r2SCAN run on In3As2Sb (P-3m1) finished: DOS near E_F (about ±0.4 eV) = 0.453 states/eV per atom